According to r2SCAN+rVV10, a Si atom (in C4H11O2Si; bonded to H and 2 O, and to O of the surface) of the adsorbed product of the step O-Si(OEt)3* → O-SiH(OEt)2* + MeCH=O (earlier: Si(OEt)4 binds at O-H and loses OEt as EtOH) on α-cristobalite SiO2(101) with 4.9 single silanols per nm² (coverage 0.61 per nm²) (remark: the product may have lower forms) has an interatomic distance between bonded Si and H atoms of 1.47 angstrom, an interatomic distance between bonded Si and O atoms of 1.63 angstrom, a r(Si_ads–O_surf) of 1.61 angstrom and a Δz above the uppermost heavy atom of the adsorbate-free surface of 1.2 angstrom.
At the transition-state theory on rev-vdW-DF2//r2SCAN+rVV10 level, the ligand transfer F* + GaCl3 → Cl* + GaFCl2, which hands Cl to a top Hf atom (originally bonded to 5 F and 1 O) on a-HfO2 with an areal fluorine density of 6.7×10¹⁴ cm⁻² (simulation cell with a 1.19 nm² cross-section parallel to the surface) (remark: r2SCAN+rVV10 missed its lab check on barriers; a higher saddle may lie on the way; a lower path may exist; one patch of a glass that a learned potential made; the barrier may be largely the molecule's release from another site; the products lie above the transition state; the surface is metastable, as it has a lower form) shows a log10 of the pseudo-first-order rate constant in s⁻¹ per free site, from the gas at 1 Torr and 250 °C of 3.5, a log10 of the pseudo-first-order rate constant in s⁻¹ per free site, from the gas at 1 Torr and 350 °C of 2.9, a log10 of the first-order rate constant in s⁻¹ for reaction of the adsorbed reactant at 150 °C of 3.2, a log10 of the first-order rate constant in s⁻¹ for reaction of the adsorbed reactant at 250 °C of 4.9 and a log10 of the first-order rate constant in s⁻¹ for reaction of the adsorbed reactant at 350 °C of 6.0.